DFT results

## low-density a-InGaZnO₄ (ρ = 5.53 g/cm³), O atom (bonded to 2 Ga and 1 Zn; 2.82 Å from the defect) at an O vacancy holding one H (charge -1; as H on metal; the missing O was bonded to 1 In, 1 Ga and 1 Zn; nearest metals Ga at 1.8 Å, Zn at 1.9 Å, In at 2.6 Å, Ga at 2.8 Å and Ga at 3.4 Å)
LAK on r2SCAN geometries results
remark: such values missed their lab check; a learned potential made the glass; metals trap two of the electrons, and in HSE06 such forms are almost never as stable as charge +1
¹⁷O quadrupole coupling constant (C_Q): 5.26 MHz